GGA-PBEsol run on PdBaGe3 in I4mm, pressure: 2 GPa finished: mean density of states in a window of roughly ±0.2 eV centred on EF = 0.372 states/eV per atom
GGA-PBEsol run on Al3GaBAs5 in R3m (remark: doubtful: the gap is so narrow that the bands may be inverted) finished: conduction-band effective mass = 0.08 m₀
rVV10 run on Hf3MoSSe5Te2 in Pm finished: mean atomic volume = 25 Å3/atom
BLYP run on Li2SrSnTe4 in I-42m (remark: doubtful: it relaxed to a cell whose proportions differ from the given one's by over 8%) finished: conduction-band effective mass = 0.38 m₀